Within r2SCAN+rVV10, one H2O molecule in vitreous ZrSiO4 (at one cell's bottleneck, in a ring of 2 Zr, 4 Si and 6 O atoms, centred 2.05 Å from the nearest atom of the undisturbed glass, closest contact H to O 1.90 Å) (remark: a learned potential made the glass; bonds of the glass change; for the intact gas, which may also react with the glass; one of the path's saddles is unconfirmed, so the barrier may be too low; a lower path may be missing) is found to have a distance covered in the barrier-crossing hop of 3.3 angstrom, a largest net host-atom displacement for the hop across the barrier of 0.7 angstrom, a single-hop migration barrier from the shallower site (coarser settings) of 0.93 eV and a single-hop migration barrier from the deeper site (coarser settings) of 0.95 eV.
The reaction Si-O + HBr → Si-Br + H-O of one molecule with one Si-O bond in vitreous HfSiO4 (min. found across such bonds) was studied in r2SCAN on r2SCAN+rVV10 geometries (remark: the same calculation in r2SCAN+rVV10 missed its lab check on reaction energies; a learned potential made the glass; the search is unsure in glasses with a metal; the attacked bond doesn't fully break), where its net reaction energy E_rxn (reference: molecule in vacuum and empty glass matrix, negative values favorable) equals -0.08 eV.
Within LDA, lithium and phosphorus co-doped AlN, hexagonal BN-like polymorph with planarity enforced, 8.33% and 8.33% of cation sites respectively (cell and ions relaxed to zero stress, single Al40Li4P4N48 SQS cell) (remark: not checked against measurements) is found to have an a-axis length of 3.272 angstrom and a c-axis length of 4.076 angstrom.
Within RPBE, Ta at the W Σ3 (112) symmetric tilt GB with [1-10] tilt axis (bcc) (solute coverage of one atom per 0.74 nm²) (remark: only its sign in r2SCAN was checked against measurements) is found to have a change in Griffith work of interfacial separation per solute atom (Rice-Wang, negative if embrittling), solute at the energetically preferred site on either fracture surface of -0.12 eV.
Within HSE06 on r2SCAN geometries, an O atom (bonded to 1 In and 2 Ga; 3.16 Å from the defect) at an O vacancy holding one H (charge +1; as H on metal; the missing O was bonded to 1 In, 1 Ga and 1 Zn; nearest metals Ga at 1.9 Å, In at 2.1 Å, Zn at 2.2 Å, Ga at 3.5 Å and Zn at 3.6 Å) in amorphous oxide with a metal composition of In:Ga:Zn = 1:4:1 (remark: such values missed their lab check; a learned potential made the glass) is found to have a ¹⁷O NMR quadrupolar coupling parameter C_Q of 5.07 MHz.
Within PBE0-D3(BJ) on r2SCAN+rVV10 geometries, one Ne atom in vitreous Al2SiO5 (energetically preferred site in one glass model, centered 2.54 Å from the nearest atom of the unperturbed network, closest approach Ne–O at 2.61 Å) (remark: not checked against measurements; a learned potential made the glass) is found to have a binding energy of the dissolved species in the host (free gas as zero, negative if bound) of 0.17 eV.
Within r2SCAN+rVV10 + harmonic transition-state theory, an O vacancy near the interface of amorphous Al2O3 on one-layer MoS2 (2.1 Å into the amorphous Al2O3 from interface 1, total charge +1, reaction: H in the O vacancy → the vacancy + H on a nearby anion) (remark: one path at one site in one model; an end point may not be fully relaxed; may include a change elsewhere in the stack; only H's modes are counted; no tunnelling; not checked against measurements) is found to have a H/D KIE for the reverse step at 125 °C of 3.8 and a H/D KIE for the reverse step at 400 °C of 2.3.
The reaction Si-C + H2S → Si-SH + H-C of one molecule with one Si-C bond in Si40O40N18C10H14 model of amorphous SiOCN with 11 at.% hydrogen (at one 1.88 Å bond picked as typical, with the attacked Si bonded to 2 O, 1 N and 1 C, and the leaving C to 2 H and 2 Si at angles of 106°, 106° and 129° to the bond, before the molecule comes) was studied in r2SCAN+rVV10 (remark: the glass is a bond-switching model), where its partial charge of the attacked silicon from Bader analysis equals 3.11 e and its Bader charge of the leaving carbon equals -1.49 e.
P trapped at a vacancy of Ir in IrO2 (iridium oxide) [No. 136] (P neighboring 6 O, incl. Ir vacancy formation, μ_P from P2(g), μ_Ir from pure Ir) was studied in PBEsol on rescaled r2SCAN geometries (remark: not checked against measurements), where its energy of solution ΔE_sol (ZPE not included) equals -3.10 eV and its solution energy E_sol with r²SCAN ZPE equals -3.05 eV.
the W_Hf defect near the amorphous HfO2/1L WS2 interface (2.8 Å into the amorphous HfO2 from interface 1, at a site bonded to 6 O, Fermi level at the VBM of monolayer WS2, against bcc W and hcp Hf) was studied in HSE06+D3(BJ) (remark: one site in one model; not converged with the cell's size; a hybrid's energy for a metal is a doubtful reference; not checked against measurements), where its defect formation energy in charge state +2 equals 1.84 eV, its defect formation energy in charge state +1 equals 3.80 eV and its defect formation energy in charge state 0 equals 6.76 eV.
Within HSE06 band edges on the r2SCAN+rVV10 line-up, a zero-bias MIM junction of FE HfO2(001) (Pca2_1) with Re(0001) on both sides (hcp rhenium constrained to the film's in-plane cell, film 8 cationic layers thick, one domain, sharp interfaces, polarization defined against the cubic fluorite parent) (remark: this method missed its lab check; the electrode is strained by up to 5.3%) is found to have an EC − EF at the interface that the polarisation points away from of 1.89 eV, an electron SBH at the interface on the head side of the polarization vector of 3.24 eV, a p-type Schottky barrier with polarisation pointing away from the interface of 4.32 eV and a hole Schottky barrier height with polarization pointing toward the interface of 2.97 eV.
Within RPBE on r2SCAN geometries, vacancy-assisted germanium migration in NbN (niobium nitride) [No. 187] (occupying the Nb lattice site, associated with a missing Nb atom) (remark: not checked against measurements; activation energies built on it missed their lab check) is found to have a migration barrier within the (001) plane of 2.13 eV, an Em (3D), upper bound of 3.19 eV and a peak energy of the highest impurity–vacancy exchange step, measured from the most strongly bound impurity–vacancy pair of 0.05 eV.
Within LAK on r2SCAN geometries, an O atom (bonded to 1 In and 2 Zn; 3.92 Å from the defect) at an O vacancy holding two H (charge +2; as one H on metal and a hydroxyl; the missing O was bonded to 3 In; nearest metals In at 1.9 Å, In at 2.2 Å, In at 2.7 Å, In at 3.1 Å and In at 3.3 Å) in amorphous ternary oxide containing indium and zinc in a mole ratio of 5 to 1 (remark: such values missed their lab check; a learned potential made the glass) is found to have a ¹⁷O NMR quadrupolar coupling parameter C_Q of 3.81 MHz.
Within HSE06 on r2SCAN geometries, an O atom (bonded to 2 Ga and 1 Zn; 2.98 Å from the defect) at an O vacancy holding two H (charge +2; as one H on metal and a hydroxyl; the missing O was bonded to 1 Ga and 2 Zn; nearest metals Ga at 1.7 Å, Zn at 2.1 Å, Zn at 2.1 Å, Zn at 2.9 Å and Zn at 3.8 Å) in amorphous ternary oxide containing gallium and zinc in a mole ratio of 1 to 1 (remark: such values missed their lab check; a learned potential made the glass) is found to have a ¹⁷O NMR quadrupolar coupling parameter C_Q of 4.89 MHz.
Within HSE06, Ag on Si's site in 3C-SiC [F-43m] (3C polytype, charge +1, spin 1, about C3v symmetry, nucleus: Si with 4 C at 1.87 to 1.89 Å, 3.76 Å from the atom with the most spin, mean of 3 alike) is found to have a net spin within the atom's Voronoi cell of 0.003 electrons, a l = 0 projected spin population in the atom's PAW sphere of 0.001 electrons, an atomic p spin population ρp (PAW sphere) of 0.002 electrons and a d-orbital spin population in the atom's PAW sphere of -0.001 electrons.
The etch step *Ga + *NH + HF(g) + H2O(g) → *Ga-F + *NH-H + H2O(g) (HF splitting its H-F bond over Ga and NH, with H2O as the proton's relay) on (10-10) surface of GaN with one OH bonded to each outermost gallium atom and one H to each outermost nitrogen atom (simulation cell of 0.99 nm²) was studied in r2SCAN+rVV10 (remark: not checked against measurements; other bonds change too), where its net energy change from isolated reactants to isolated products equals -0.94 eV, its final-state energy relative to the separated reactants (products still adsorbed) equals -1.65 eV and its desorption energy of the gas-phase product equals 0.71 eV.
H_i in a-In-Ga-Zn-O (In:Ga:Zn = 2:1:1) (sample #6, 171 atoms) was studied in HSE06 + transition-state theory with r2SCAN prefactors (remark: a learned potential made the glass; the activation energy is too high, to judge by measurements), where its log₁₀(D₀ / cm² s⁻¹) for charge state +1, 100–400 °C equals -1.8.
adsorbed CH3F on Al-terminated NiAl(100) was studied in RPBE//rev-vdW-DF2 (remark: the same calculation in rev-vdW-DF2 missed its lab check), where its adsorption energy (negative values indicate binding) equals -0.01 eV and its formation energy relative to CH4(g), HF(g) and H2(g) equals 1.20 eV.
Within rev-vdW-DF2, the band of the antisymmetric Si-C stretch of CH3 bonded to Si (mixed with the rock of CH3 bonded to Si; 2 modes per cell) at the reacting site before the step Cl* + SiMe3* → SiMe3Cl (earlier: SiMe3Cl dissociates at its bond to Cl) on Ir(111) (clean) (in-plane cell area of 1.0 nm²) is found to have a mean length of the bonds involved in the stretch of 1.891 angstrom.
an O vacancy in the interfacial region of orthorhombic Hf0.5Zr0.5O2(100) on amorphous Al2O3 (0.8 Å into the orthorhombic Hf0.5Zr0.5O2 from interface 1, at a site bonded to 1 Al + 1 Hf + 1 Zr) was studied in HISS (remark: one site in one model; the same calculation in HSE06 missed its lab check), where its U_eff (q = +1) equals 0.16 eV.
a C vacancy near the interface of SiO2 on 4H-SiC(1-100) (2.0 Å into the 4H-SiC from interface 1, at a site bonded to 4 Si) was studied in r²SCAN (remark: one site in one model; the defect moves or rebonds away from this site; includes a wider rearrangement of the stack; the same calculation in HSE06 missed its lab check), where its U_eff (q = +1) equals 0.61 eV.
InAs (F-43m) with Sn on 6.25% of the As sites (1.1×10²¹ cm⁻³) (periodic array of neutral dopants, at the undoped r2SCAN+rVV10 lattice, no spin-orbit coupling) was studied in TASK on r2SCAN geometries (remark: the same calculation in HSE06 missed its lab check), where its calculated bandgap shift of the undoped host with the same number of holes and a uniform compensating background equals 0.024 eV, its increase in the optical gap ΔEg,opt (undoped host, equal hole density in jellium) equals 0.595 eV, its optical effective mass of the undoped host with the same number of holes in a jellium background equals 0.490 m_e and its bare plasma frequency ωp of the pristine host at equal hole density in a uniform neutralising background equals 1.77 eV.
Within LAK with a full core hole on r2SCAN geometries, an O atom (neighbours Ga at 1.91 Å (which has 5 O), In at 2.07 Å (5 O), In at 2.15 Å (6 O)) in amorphous oxide with a metal composition of In:Ga:Zn = 3:1:1 (quenched structure 5, no defects, broadening of 1 eV, energy axis shifted so the ZnO peak matches experiment) (remark: such values missed their lab check; a learned potential made the glass) is found to have an O K-edge XAS peak position (5th of 5 peaks) of 543.0 eV.
Within LAK on r2SCAN geometries, an In atom (bonded to 5 O; 3.36 Å from the defect) at an O vacancy (charge 0; the missing O was bonded to 3 Ga; nearest metals Ga at 1.5 Å, Ga at 1.6 Å, Ga at 2.4 Å, In at 3.4 Å and Ga at 3.4 Å) in amorphous In-Ga oxide (In:Ga = 1:1) (remark: such values missed their lab check, which had only other elements; a learned potential made the glass) is found to have a ¹¹⁵In quadrupole coupling C_Q (eQV_zz/h) of 262 MHz.
Within LAK on r2SCAN geometries, an O atom (bonded to 1 In and 2 Zn; 1.84 Å from the defect) at interstitial H (charge +1; as a hydroxyl; nearest metals Zn at 2.4 Å, Zn at 2.6 Å, Zn at 2.6 Å, Zn at 2.8 Å and Zn at 2.9 Å) in amorphous ternary oxide containing indium and zinc in a mole ratio of 1 to 5 (remark: such values missed their lab check; a learned potential made the glass; includes a lasting rearrangement of the glass; the sign means little, as η is near 1) is found to have a ¹⁷O NMR quadrupolar coupling parameter C_Q of 3.13 MHz.
An In atom (bonded to 5 O; to 6 O without the defect; 2.59 Å from the defect) at an O vacancy (charge 0; the missing O was bonded to 4 In; nearest metals In at 1.7 Å, In at 2.3 Å, In at 2.6 Å, In at 2.7 Å and Ga at 2.9 Å) in amorphous ternary oxide containing indium and gallium in a mole ratio of 3 to 1 was studied in r²SCAN (remark: such values missed their lab check, which had only other elements; a learned potential made the glass; it may ionize in a larger cell), where its ¹¹⁵In quadrupole coupling C_Q (eQV_zz/h) equals 172 MHz and its EFG asymmetry parameter η equals 0.25.
a Ga vacancy with added 3 H near the interface of Al2O3 on GaN(0001) (0.8 Å into the GaN from interface 1, the Ga face, (0001), of GaN against Al2O3) was studied in HISS (remark: one site in one model; the defect moves or rebonds away from this site; includes a wider rearrangement of the stack; not checked against measurements), where its energy required to remove 3 H as free atoms, with the charge staying at +3 equals 10.73 eV, its energy required to remove 3 H as free atoms, with the charge staying at +2 equals 10.73 eV and its energy required to remove 3 H as free atoms, with the charge staying at +1 equals 12.96 eV.
Within r2SCAN+rVV10, the band of the symmetric O-H stretch of hydrogen-bonded OH2 bonded to La (one mode per cell) at the reacting site before the step La-O-H* + HfCl4 → La-O-HfCl3* + HCl (earlier: LaCp3 binds at O-H and loses Cp as CpH, then H2O replaces the grafted group's Cp with OH, releasing CpH (twice)) on Q³ α-cristobalite SiO2(101) surface (4.9 SiOH nm⁻²) (in-plane cell area of 1.6 nm²) (remark: not checked against measurements; other bonds also changed, which the equation doesn't show) is found to have a per-cell infrared absorption intensity for light polarized normal to the surface of 62 km/mol.
Within rev-vdW-DF2, a single sodium atom on the TiN(111) surface capped by a full NH monolayer at the lattice sites of the next nitrogen layer (remark: the same calculation in r2SCAN+rVV10 missed its lab check on barriers; an idealized termination) is found to have an adatom migration barrier for hopping in the most favorable direction of 0.272 eV.
a freestanding Hf0.5Zr0.5O2 membrane with (011) faces and 4 cation layers, derived from the polar oIII polymorph (Pca2_1) (polar direction c, Hf/Zr/Hf/Zr plane sequence, per 37 Å² cell the positive face gains 1 F⁻ and the negative face has as many O replaced with F) was studied in r2SCAN+rVV10 (remark: not checked against measurements; the bare film is only metastable), where its E(modified film + released H2O) − E(bare film + consumed HF), per pair of charges added to the faces equals -4.368 eV and its shift in bulk-based ionization potential from the bare-slab value (averaged over both surfaces) equals 1.11 eV.
a C dangling bond (backed by three C) near the interface of SiO2 on diamond(111) (0.9 Å into the diamond from interface 1) was studied in HSE06 (remark: one site in one model; this method failed its lab check on Si and SiC), where its transition level above valence band of diamond (0/-1) equals 3.19 eV, its transition level below conduction band of diamond (0/-1) equals 2.11 eV, its thermodynamic charge-state transition energy (0/-1) measured from the valence band top of amorphous SiO2 equals 6.84 eV and its Ec − E(0/-1), amorphous SiO2 equals 0.63 eV.
N vacancy close to the GaN(0001)/HfO2 interface (interface 1: Ga-polar GaN(0001) against HfO2, site 4.1 Å into GaN with 4 Ga neighbours) was studied in HSE06 (remark: one site in one model; this method missed its lab check), where its Et − Ev (+3/+1), GaN equals 0.56 eV, its trap depth below the GaN conduction band edge, +3/+1 transition equals 2.65 eV, its thermodynamic charge-state transition energy (+3/+1) measured from the valence band top of amorphous HfO2 equals 1.65 eV, its Ec − E(+3/+1), amorphous HfO2 equals 3.90 eV, its Et − Ev (+1/-1), GaN equals 3.03 eV and its trap depth below the GaN conduction band edge, +1/-1 transition equals 0.18 eV.